DFT results

r2SCAN gives copper replacing aluminum at a Σ9 (221)/[1$\bar{1}$0] symmetrical tilt grain boundary in NiAl with the CsCl structure (areal solute density 1.35 atoms/nm²) (remark: a lower structure may exist) a shortest Cu-Ni contact of 2.42 Å, a shortest Cu-Al contact of 2.48 Å, a Bader charge q$_B$ of the Cu impurity of -0.34 e and an expansion normal to the boundary relative to the clean boundary of -0.04 Å.